{"compound": "Zn4SeS3", "space_group": "P-43m", "system": "C on Se's site, an ordered alloy", "method": "HSE06", "minimum C–Zn interatomic distance in charge state 0 [Å]": 2.09, "off-center displacement of C (charge state 0) [Å]": 0.01, "minimum C–Zn interatomic distance in charge state -1 [Å]": 2.00, "off-center displacement of C (charge state -1) [Å]": 0.02}